When AuGaO2 (space group P63/mmc) is calculated with DFT (PBEsol), the theoretical density is 10.35 g/cm³, the nearest-neighbor distance averaged over all atoms is 2.018 Å, the a-axis lattice constant is 3.001 Å, the c lattice constant is 12.29 Å and the mean distance between the gallium site and the 6 closest atoms is 1.999 Å.